DFT results

crystal	symmetry	functional	result
příbramite (copper antimony diselenide)	-	r2SCAN+rVV10	band centre from the valence band top (filled shells, Se 4p) -3.57 eV
Rb2SiBrCl5	I4mm	r2SCAN+rVV10	band centre from the valence band top (filled shells, Cl 3p) -2.03 eV
Rb2Tl2Se3	C2/m	r2SCAN+rVV10	band centre from the valence band top (filled shells, Se 4p) -1.87 eV
Tl2ZnI4	P21	r2SCAN+rVV10	band centre from the valence band top (filled shells, I 5p) -1.44 eV
NaGe3As3	Pmc21	r2SCAN+rVV10	band centre from the valence band top (filled shells, As 4p) -2.83 eV
RbBiBr4	C2/c	r2SCAN+rVV10	band centre from the valence band top (filled shells, Br 4p) -1.37 eV
Sc3SeI4Cl3	P3m1	r2SCAN+rVV10	band centre from the valence band top (filled shells, Cl 3p) -3.30 eV
Si2Te2I	P-1	r2SCAN+rVV10	band centre from the valence band top (filled shells, I 5p) -2.65 eV
AcPdI	R-3m	r2SCAN+rVV10	band centre from the valence band top (filled shells, I 5p) -3.61 eV
tetragonal Rb2TeBr6	I4/m	r2SCAN+rVV10	band centre from the valence band top (filled shells, Br 4p) -1.74 eV
Tl2SrVCl6	R-3	r2SCAN+U+rVV10	band centre from the valence band top (filled shells, Cl 3p) -3.42 eV
K2LaBiS4	P2/m	r2SCAN+rVV10	band centre from the valence band top (filled shells, Bi 6s) -9.40 eV; electrons per atom (filled shells, Bi 6p) 2.1; electrons per atom (filled shells, S 3p) 4.9; band centre from the valence band top (filled shells, S 3p) -1.37 eV
AgAsBr4	C2/c	r2SCAN+rVV10	band centre from the valence band top (filled shells, Br 4p) -2.55 eV
Ba2Cu4USe6	P21/c	DFT-r2SCAN	band centre from the valence band top (filled shells, U 5f) -0.69 eV; electrons per atom (filled shells, Se 4p) 4.9; band centre from the valence band top (filled shells, Se 4p) -3.24 eV
EuAg2Te2	P-3m1	r2SCAN+rVV10	band centre from the valence band top (filled shells, Te 5s) -12.34 eV; electrons per atom (filled shells, Te 5p) 4.7; band centre from the valence band top (filled shells, Te 5p) -3.79 eV
RbCeZnTe3	Cmcm	r2SCAN+rVV10	band centre from the valence band top (filled shells, Zn 3d) -7.46 eV; electrons per atom (filled shells, Te 5s) 1.8; band centre from the valence band top (filled shells, Te 5s) -10.91 eV; electrons per atom (filled shells, Te 5p) 4.8; band centre from the valence band top (filled shells, Te 5p) -2.31 eV